Computed values

Ca2Zn3Ga4Si in P-4m2; DFT-r2SCAN; reflectivity (450 nm) 59 %; reflectivity (550 nm) 59 %; reflectivity (633 nm) 56 %; reflectivity (650 nm) 57 %
Li3PdPu2Se6 in C2/m; DFT-r2SCAN; palladium 4d occupation number per atom 8.9; palladium 4d band centre (filled states only, Fermi level at zero) -3.25 eV; plutonium 6d occupation number per atom 2.1; plutonium 5f occupation number per atom 5.3; plutonium 5f band centre (filled states only, Fermi level at zero) -0.78 eV; selenium 4p occupation number per atom 4.6